{"compound": "ZrSnS2", "space_group": "R-3m", "method": "DFT (r2SCAN)", "mean Bader basin volume (Zr) [Å³]": 12.6, "mean Bader basin volume (Sn) [Å³]": 31.7, "mean Bader basin volume (S) [Å³]": 26.0}
{"compound": "Ta4Rh2N", "space_group": "Fd-3m, cubic", "method": "DFT (r2SCAN)", "mean Bader basin volume (Ta) [Å³]": 14.1, "mean Bader basin volume (Rh) [Å³]": 18.6, "mean Bader basin volume (N) [Å³]": 10.3}
{"compound": "FrBi5S8", "space_group": "C2/m", "method": "r²SCAN+rVV10", "mean Bader basin volume (Fr) [Å³]": 43.9, "mean Bader basin volume (Bi) [Å³]": 22.0, "mean Bader basin volume (S) [Å³]": 31.2}
{"compound": "LiCaGaF6", "space_group": "P-31c, trigonal", "method": "DFT (r2SCAN)", "mean Bader basin volume (Li) [Å³]": 2.8, "mean Bader basin volume (Ca) [Å³]": 12.0, "mean Bader basin volume (Ga) [Å³]": 6.4, "mean Bader basin volume (F) [Å³]": 14.6}
{"compound": "BaLaAlSe4", "space_group": "P21/m, monoclinic", "method": "r²SCAN+rVV10", "mean Bader basin volume (Ba) [Å³]": 27.8, "mean Bader basin volume (La) [Å³]": 22.2, "mean Bader basin volume (Al) [Å³]": 5.6, "mean Bader basin volume (Se) [Å³]": 36.5}
{"compound": "Cs2PaAt6", "space_group": "Fm-3m, cubic", "method": "r²SCAN+rVV10", "mean Bader basin volume (Cs) [Å³]": 43.4, "mean Bader basin volume (Pa) [Å³]": 23.2, "mean Bader basin volume (At) [Å³]": 56.4}
{"compound": "LaPtZnGa2", "space_group": "Imm2, orthorhombic", "method": "DFT (r2SCAN)", "mean Bader basin volume (La) [Å³]": 22.0, "mean Bader basin volume (Pt) [Å³]": 25.5, "mean Bader basin volume (Zn) [Å³]": 15.5, "mean Bader basin volume (Ga) [Å³]": 17.9}
{"compound": "Sr6FeRu2O12", "space_group": "C2/m, monoclinic", "method": "r²SCAN+U", "mean Bader basin volume (Sr) [Å³]": 16.5, "mean Bader basin volume (Fe) [Å³]": 7.2, "mean Bader basin volume (Ru) [Å³]": 9.8, "mean Bader basin volume (O) [Å³]": 13.7}
{"compound": "KLiPuCl5", "space_group": "C2/c, monoclinic", "method": "r²SCAN+U", "mean Bader basin volume (K) [Å³]": 23.1, "mean Bader basin volume (Li) [Å³]": 3.8, "mean Bader basin volume (Pu) [Å³]": 20.5, "mean Bader basin volume (Cl) [Å³]": 37.2}
{"compound": "xenotime-type scandium orthoarsenate", "method": "DFT (r2SCAN)", "mean Bader basin volume (Sc) [Å³]": 8.2, "mean Bader basin volume (As) [Å³]": 7.5, "mean Bader basin volume (O) [Å³]": 13.4}
{"compound": "Y3RhPt2GaSn2", "space_group": "Amm2, orthorhombic", "method": "DFT (r2SCAN)", "mean Bader basin volume (Y) [Å³]": 14.8, "mean Bader basin volume (Rh) [Å³]": 21.6, "mean Bader basin volume (Pt) [Å³]": 27.8, "mean Bader basin volume (Ga) [Å³]": 18.2, "mean Bader basin volume (Sn) [Å³]": 23.2}
{"compound": "ZnSi64", "space_group": "P-43m", "method": "DFT (r2SCAN)", "mean Bader basin volume (Zn) [Å³]": 13.3, "mean Bader basin volume (Si) [Å³]": 20.1}
{"compound": "CrTi3Se8", "space_group": "R-3m, rhombohedral", "method": "r²SCAN+rVV10", "mean Bader basin volume (Cr) [Å³]": 10.3, "mean Bader basin volume (Ti) [Å³]": 9.4, "mean Bader basin volume (Se) [Å³]": 28.5}
{"compound": "Au2AgGa", "space_group": "P4/mmm, tetragonal", "method": "DFT (r2SCAN)", "mean Bader basin volume (Au) [Å³]": 19.8, "mean Bader basin volume (Ag) [Å³]": 15.3, "mean Bader basin volume (Ga) [Å³]": 13.5}
{"compound": "Ti3Ag2", "space_group": "I4/mmm", "method": "DFT (r2SCAN)", "mean Bader basin volume (Ti) [Å³]": 15.0, "mean Bader basin volume (Ag) [Å³]": 20.4}
{"compound": "Sr2Zn5Sn3", "space_group": "P4mm, tetragonal", "method": "DFT (r2SCAN)", "mean Bader basin volume (Sr) [Å³]": 20.2, "mean Bader basin volume (Zn) [Å³]": 19.5, "mean Bader basin volume (Sn) [Å³]": 31.5}